Q: What does hybrid DFT (HSE06) give for NaInTiF6 (P312, no. 149) (remark: doubtful: it includes the strain energy of another functional's geometry)?
A: The formation energy is -3.07 eV/atom.

Task: estimate the PET-OMat-S (machine-learned potential) result for ordered InAs0.5Sb0.5 (Ima2, no. 46).
Answer: formation energy -0.16 eV/atom